Computed values

Task: estimate the DFT-HSE06 result for B on Si's site in 4H-SiC (P63mc) (4H polytype, charge 0, spin 1/2, on the hexagonal site of Si, about Cs symmetry, nucleus: C with 3 Si at 1.86 Å, with the most spin).
Answer: smallest-magnitude principal component of the carbon-13 HFC tensor 28.2 MHz, intermediate-magnitude principal value of the ¹³C hyperfine tensor 28.2 MHz, A(¹³C) principal value (largest in magnitude) 184 MHz and core-polarization correction to the ¹³C Fermi-contact hyperfine coupling -59.5 MHz

Task: estimate the DFT-HSE06 result for an As-vacancy complex in C (Fd-3m, no. 227) (charge +1, spin 1, about D3d symmetry, nucleus: C with 4 C at 1.53 to 1.55 Å, 2.44 Å from the atom with the most spin, mean of 12 alike).
Answer: smallest-magnitude principal component of the carbon-13 HFC tensor 2.05 MHz, intermediate-magnitude principal value of the ¹³C hyperfine tensor 2.20 MHz, A(¹³C) principal value (largest in magnitude) 6.38 MHz and core-polarization correction to the ¹³C Fermi-contact hyperfine coupling -1.48 MHz